The (001) surface of W2CoB2 (Immm) (ending in half a plane of CoB2 over W) was studied in DFT (r2SCAN), where its half the trace of the surface stress tensor (tensile positive) equals 3.8 N/m.